Simulation summary

orthorhombic WPt$_2$ (Cmcm), (010)-oriented surface; r²SCAN; surface energy σ 2.24 J/m^2